Calculated properties

1. InGa3O6 (space group R-3), R-3 order with 50% unlike pairs: MACE-MPA-0 (machine-learned potential) V/N 11 Å³ per atom
2. TiMoRu3Co3 (space group P4mm): MACE-MPA-0 (machine-learned potential) compression modulus 228 GPa
3. CoCdO₂ (space group P4/mmm, No. 123): PBE (remark: not the ground state) formation energy from the elements -0.6 eV per atom
4. Au₃InSe₂ (space group Pmma, No. 51): HSE06+D3(BJ) theoretical electronic band gap 0.0 eV
5. FeTa₄Te₄Se₄ (space group F4̄3m, No. 216): PBE (remark: not the ground state) net spin moment 0.3 Bohr magnetons per atom
6. t-ZrO₂: LDA theoretical direct band gap 4.027 eV [expt.: ZrO2 (tetragonal, P42/nmc): smallest direct gap 5.87 eV (film, nanostructure, 5 nm layers in Al2O3 nanolaminate, Al2O3 absorption subtracted, optical transmission and reflection)]
7. Ga4P3As (space group Cm): PBE V/N 22 Å³ per atom
8. Mn₃CoTe₄ (space group P3̄m1, No. 164): PET-OMat-S (machine-learned potential) (remark: not the ground state) VRH shear modulus G 25.55 GPa, Hill-averaged Young's modulus 65.21 GPa, elastic stiffness c11 79.29 GPa, elastic stiffness c12 29.88 GPa, elastic stiffness c13 35.40 GPa, elastic stiffness c33 76.78 GPa
9. Al₂GaAsSb₂ (space group P3m1, No. 156), biaxial ε_∥ = -2.25%, (0001) plane: r2SCAN strain energy E_s 12.71 meV atom⁻¹, mean in-plane normal stress in the tension-positive convention -3.348 GPa
10. CrTa₂N₃ (space group P6̄, No. 174): PET-OMat-S (machine-learned potential) V/N 11 Å³ per atom
11. Ti₂BiLaO₆ (space group R32, No. 155), 7.5 GPa: PBEsol cell length a 5.594 Å, c lattice constant 12.80 Å, density 7.747 g/cc, avg. NN distance r_NN 2.057 Å
12. TiSiC₂ (space group P3m1, No. 156): PBEsol (remark: without LO-TO splitting) ω_max(Γ) 804 1/cm
13. ordered Mg₀.₅Zn₀.₅TiO₃ (space group Cm, No. 8): PBE V/N 12 Å³ per atom
14. Ni₂Co₂Fe₃Mn (space group Fmmm, No. 69): r2SCAN average DOS within approximately ±0.2 eV of the Fermi level 0.660 states/eV per atom, spin polarization ratio near the Fermi energy -59.46 %, highest spin moment of any atom 3.631 Bohr magnetons
15. Ta₂NbZrSi₄ (space group Pmmm, No. 47): LAK average DOS within approximately ±0.2 eV of the Fermi level 0.403 states/eV per atom
16. rock-salt TiN (space group Fm3̄m, No. 225), [111] axis strained uniaxially by -0.8%: PBEsol cell length a 4.201 Å, density 5.543 g/cc, avg. NN distance r_NN 2.101 Å, shortest Ti–neighbor distance in the first coordination shell 2.101 Å, longest center-to-vertex distance in the Ti coordination polyhedron 2.101 Å, average transverse strain 0.212 % [expt.: unstrained TiN (cubic, Fm-3m): density 5.44 g/cm³ (theoretical density); unstrained TiN (fcc, Fm-3m): a = 4.246 Å]